First-principles data

formula  functional  remark  E(step foot) − E(terrace) [eV]
a single Ni adatom at a B step (with a triangular microfacet) of Ni(111)  r2SCAN+rVV10  -  -0.870
single Cu adatom at a close-packed step on Cu(100) with Bi in every other edge site  r2SCAN+rVV10  the adatom is metastable, as it's lower once it enters or rearranges the surface; the added element's arrangement is assumed  -0.363
a single Ir adatom at a B step (with a triangular microfacet), with Mn in every second site of its edge, of Ir(111)  RPBE  the adatom is metastable, as it's lower once it enters or rearranges the surface; the added element's arrangement is assumed  -0.831
isolated W adatom at a close-packed step edge of Mo(110)  RPBE  -  -0.552